DFT results

Task: estimate the r2SCAN+rVV10 result for MoF6 adsorbed on Ge(100)-(2×1), with one Cl on each dimer atom (coverage 0.78 per nm², intact) (remark: the gap nearly closes, so it's sensitive to the cell and method).
Answer: shortest adsorbate-surface Mo(ads)···Cl(surf) contact (non-bonded) 3.97 Å and largest adsorption-induced change in Mo-F bond length 0.012 Å